First-principles data

monoclinic ordered Hf0.5Zr0.25Ti0.25Se2 (space group P2), (100) in-plane biaxial strain of +1.6%
functional: r2SCAN+D3(BJ)
longest Ti–neighbour distance in the first coordination sphere: 2.602 Å
strain component in the direction normal to (100): -0.761 %

monoclinic C6H14O5 (space group C2), at 3 gigapascals
functional: HSE06+D3
effective mass of electrons: 2.94 m₀

Al3Cu3SeS5 (space group P31m)
functional: HISS
calculated band gap: 2.67 eV

TiIrCuAl5 (space group P3m1), +3% biaxial strain in the (0001) plane
functional: HSE06
calculated band gap: 0.00 eV

CdTiSi2O7 (space group C2), on the lattice of CdZrSi2O7
functional: M08-SO
strong-absorption edge at α = 10 × 10⁴ cm⁻¹: 7.800 eV
reflectance at 589 nm: 6.676 %
real refractive index (589 nm): 1.697
extinction coefficient at 589 nm: 0.000
real refractive index (193 nm): 1.915
extinction coefficient at 193 nm: 0.000

Mo4Se6TeS (space group P1)
functional: mBEEF
remark: doubtful: it includes the strain energy of another functional's geometry
formation energy: -0.48 eV atom⁻¹

tetragonal Ca3CuN2O (space group P4/mmm), under uniaxial strain of +3% in the [001] direction
functional: PBEsol
volume per atom: 14.8 A^3/atom

CsCN (space group Pmmn)
functional: PBEsol
frequency of the lowest Γ-point optical mode (negative values denote imaginary frequencies): 11.81 cm-1
one-third of the trace of the high-frequency dielectric tensor: 2.193
n_∞ (orientational average): 1.481